Computed values

| crystal | experiment | method | bulk modulus [GPa] |
|---|---|---|---|
| β-gallium(II) sulfide | bulk modulus 37 GPa | HSEsol | 23 |